First-principles data

the reaction CH2C(C)C(CHC)CHCHCC* → CCHCCHCHCC* + CH2CC* on Ru(10-11) by optB88-vdW//rev-vdW-DF2 (remark: the same calculation in rev-vdW-DF2 missed its lab check) => activation barrier from the adsorbed reactant 0.84 eV
elementary step H2* → 2H* on Rh(111) in the presence of 1.3 acac* per nm², 1.57 nm² cell, acac: acetylacetonate by optB88-vdW//rev-vdW-DF2 (remark: the same calculation in rev-vdW-DF2 missed its lab check on clean surfaces' barriers; it may split as it lands) => activation barrier from the adsorbed reactant 0.04 eV
dissociation of adsorbed cyclo[CH2CH2CH2CHCH] into cyclo[CH2CH2CHCHCH]* and H* on Cu(111) by rev-vdW-DF2 (remark: this method missed its lab check) => activation barrier from the adsorbed reactant 1.18 eV, energy of the transition state relative to the gas-phase reactant 0.59 eV
SiCH3(ads) → CH3(ads) + Si(ads) on Mo(110) at a C precoverage of 12.5 nm⁻², simulation cell of 1.12 nm² in the surface plane by RPBE//rev-vdW-DF2 (remark: the surface itself rearranges; the layer rearranges into a lower form than its reference; the layer has a lower arrangement that the search missed; the barrier may be too high, as the path starts above the reactants' lowest state; counts from the reactant's rearranged layer; the top may be too high, as its layer is in a higher form than the reactant's; may include a further rebuilding of the surface; the barrier may be too low, as DFT didn't follow the whole path) => activation barrier from the adsorbed reactant 2.12 eV
the reaction P(CH3)2* → PCH3* + CH3* on Al-terminated θ-CuAl2(001) by RPBE//rev-vdW-DF2 => activation barrier from the adsorbed reactant 1.51 eV
the reaction Ir(CH2CHCH2)2* → Ir(CH2CHCH2)* + CH2CHCH2* on Ir(211) by optB88-vdW//rev-vdW-DF2 (remark: the same calculation in rev-vdW-DF2 missed its lab check) => activation barrier from the adsorbed reactant 0.31 eV
the reaction TiCl4* → TiCl3* + Cl* on Si-terminated C54-TiSi2(111) precovered with 5.9 Cl per nm², 1.36 nm² cell by optB88-vdW//rev-vdW-DF2 (remark: the same calculation in rev-vdW-DF2 missed its lab check on clean surfaces' barriers; the surface itself rearranges; the layer rearranges into a higher form than its reference, and a lower one may exist) => activation barrier from the adsorbed reactant 0.61 eV
reaction Ni(acac)* → Ni* + acac* on Ni/Si-terminated NiSi(111), acac: acetylacetonate by RPBE//rev-vdW-DF2 (remark: the barrier may be far too high, as the path may not begin at the reactant's lowest pose) => activation barrier from the adsorbed reactant 0.61 eV
reaction Ni(acac)* → Ni* + acac* on Al/Ni-terminated NiAl(110), acac: acetylacetonate by r²SCAN+rVV10//rev-vdW-DF2 (remark: the same calculation in rev-vdW-DF2 missed its lab check) => activation barrier from the adsorbed reactant 1.03 eV
fragmentation of surface-bound SiClOCH(CH2N(CH3)2)(CH3) into SiCl and 1-dimethylamino-2-propanolate (dmap) adsorbates on δ-Ni2Si(100) with nickel termination (lattice constants b < a < c), dmap: 1-dimethylamino-2-propoxide by RPBE//rev-vdW-DF2 (remark: the barrier may be far too high, as the path may not begin at the reactant's lowest pose) => activation barrier from the adsorbed reactant 1.33 eV
reaction AlCpI* → AlI* + (Cp)* on Al/Co-terminated CoAl(110) by RPBE//rev-vdW-DF2 (remark: may include the slab's own magnetism; the program warned about an electronic state) => activation barrier from the adsorbed reactant 0.38 eV